First-principles data

| formula | space group | functional | result |
|---|---|---|---|
| CaZnGeO₄ | I4̄, no. 82 | r2SCAN, for one domain at 0 K | size of the longitudinal piezoelectric coefficient d along c 0.0 pC/N |
| Sr₂H₃I | P3̄m1, no. 164 | a symmetry test for piezoelectricity | size of the longitudinal piezoelectric coefficient d along c 0.0 pC/N; largest coupling of a longitudinal thickness vibration 0.0 %; largest longitudinal piezoelectric strain coefficient 0.0 pC/N; largest longitudinal piezoelectric stress coefficient 0.00 C/m²; largest transverse coefficient e31,f of a clamped film 0.00 C/m²; largest longitudinal piezoelectric voltage coefficient 0 mV m/N |
| NaI | P6₃/mmc, no. 194 | a symmetry test for piezoelectricity | size of the longitudinal piezoelectric coefficient d along c 0.0 pC/N; largest coupling of a longitudinal thickness vibration 0.0 %; largest longitudinal piezoelectric strain coefficient 0.0 pC/N; largest longitudinal piezoelectric stress coefficient 0.00 C/m²; largest transverse coefficient e31,f of a clamped film 0.00 C/m²; largest longitudinal piezoelectric voltage coefficient 0 mV m/N |
| LiCaYN₂ | P3m1, no. 156 | r2SCAN+rVV10, for one domain at 0 K | size of the longitudinal piezoelectric coefficient d along c 2.0 pC/N |